According to optB88-vdW, spinel Y2CdS4 in Fd-3m has a heat of formation of -1.95 eV per atom.

According to PBE+D3(BJ), ZrReSe4 in P-6m2 has a mean atomic volume of 22.0 Å3/atom.